Crystal, Symmetry, Case, Theory, Remark, Result
Cu2TcBr6, "R-3, no. 148", -, r²SCAN, -, ΔE_f -0.5 eV atom⁻¹
LaLuPt, P4/nmm, -, "r2SCAN+D4, from the Fermi surface", -, average plasma frequency 4.15 eV
MgSb2Te4, "R-3m, no. 166", -, "r2SCAN+rVV10, without spin-orbit coupling, over all directions", -, electron effective mass 0.22 mₑ
Na2ZrS3, "C2/m, no. 12", -, r²SCAN, -, highest principal lattice thermal conductivity (LTC) at room temperature from an r2SCAN phonon BTE calculation 2.66 W/m-K
Cu2CdGeSeS3, "Cm, no. 8", -, Boltzmann equation in r2SCAN, -, "ratio of coherence conductivity κ_c to total lattice thermal conductivity κ_L at room temperature (BTE with the r2SCAN functional) 2.53 %; lattice thermal conductivity anisotropy κ_max/κ_min at room temperature (r2SCAN) 1.44; lattice thermal conductivity along the least conductive direction at room temperature (r2SCAN) 3.35 W/m-K; mean fractional phonon linewidth ⟨Γ/ω⟩ at room temperature from r²SCAN 2.9 %; r2SCAN BTE lattice thermal conductivity at room temperature, averaged over x, y and z 4.21 W/m-K"
NaAu4In2, "I4/mcm, no. 140", -, isotropic Eliashberg theory in r2SCAN, -, T_c obtained from the isotropic Eliashberg equations with the r²SCAN functional 1.0 K
Bi5In2O12, C2/m, -, "r2SCAN, with independent particles", -, thin-film extinction coefficient (k) at λ = 365 nm 0.39; index of refraction of the film at 365 nm 2.47
CuMgInTe3, "Cm, no. 8", (2 0 1) facet, r²SCAN, may be polar, surface energy σ 0.4 J/m^2